Computed values

* monoclinic Cs$_{4}$Bi$_{2}$O$_{5}$ (No. 8): SCAN+rVV10 computed band gap E$_{g}$ 3.06 eV